Simulation summary

harmonic transition-state theory on r2SCAN+rVV10//rev-vdW-DF2 predicts that Rh(hfac)(CO)2* → Rh(CF3C(O)CC(CF3)O)(CO)2* + H* on Rh(211) with 11.2 B atoms nm⁻² preadsorbed (1.78 nm² cell, hfac: hexafluoroacetylacetonate) (remark: the same calculation in rev-vdW-DF2 missed its lab check on clean surfaces' barriers; the surface itself rearranges; the slab's lower magnetic state isn't used; may be too fast, as any rise to the separated fragments isn't counted) has a log10 k_fwd (s⁻¹) at 200 °C of 3.2, a log10 k_fwd (s⁻¹) at 300 °C of 4.8, a log10 k_fwd (s⁻¹) at 400 °C of 6.0 and a base-10 logarithm of the reactive sticking coefficient at 300 °C of 0.0.
harmonic transition-state theory on optB88-vdW//rev-vdW-DF2 predicts that the reaction Ru(cymene)(tmm)* → Ru(CH2C(CH)CH2)(cymene)* + H* on Ru(0001) precovered with 10.1 H per nm² (1.59 nm² cell, cymene: p-cymene, tmm: trimethylenemethane) (remark: the same calculation in rev-vdW-DF2 missed its lab check on clean surfaces' barriers; the search may have missed a lower arrangement of the layer; may be too fast, as any rise to the separated fragments isn't counted) has a log10 k_fwd (s⁻¹) at 200 °C of 10.9, a log10 k_fwd (s⁻¹) at 300 °C of 11.3 and a log10 k_fwd (s⁻¹) at 400 °C of 11.6.